{"formula": "Ru4Zn3O12", "sg": "Im-3, no. 204", "case": "neutral oxygen vacancy defect", "xc": "r2SCAN", "vacancy-induced change in total magnetic moment [μB]": -2}
{"formula": "Co3Ca2O8", "sg": "R-3m, no. 166", "xc": "r2SCAN", "elastic shear modulus [GPa]": 61, "Young's modulus E [GPa]": 160}